We ran HSE06 on r²SCAN geometries on positive (interstitial-type) Frank partial with an Ta interstitial in Si [#227] (Burgers vector 1/3⟨111⟩, line along ⟨110⟩, fault plane (111), core structure: 5/7 ring, with every atom fourfold, one defect per 15.4 Å of line) (remark: the same calculation in r2SCAN missed its lab check) and found that its Eb to the dislocation (Eb > 0 attractive), EF − E_VBM = 0.19 eV is 1.28 eV and its Eb to the dislocation (Eb > 0 attractive), EF − E_VBM = 0.8 eV is 1.57 eV. When Ta_Co at an edge ⟨a⟩ dislocation with a prismatic glide plane in Co [#194] (dislocation with 1/3⟨11-20⟩ Burgers vector on the (1-100) slip plane, line sense along [0001], supercell length 8.2 Å per defect along the line) is calculated with RPBE (remark: the same calculation in r2SCAN missed its lab check in other metals), the dislocation binding energy Eb (Eb > 0 means attraction) is 0.98 eV.